{"compound": "Σ5 (430)/(100)[001] asymmetric tilt grain boundary in diamond-cubic Ge", "method": "r2SCAN", "remark": "not checked against measurements", "reversible work of separation into plain, relaxed crystal faces [J/m²]": 2.45, "bulk W_sep on the GB planes [J/m²]": 2.80}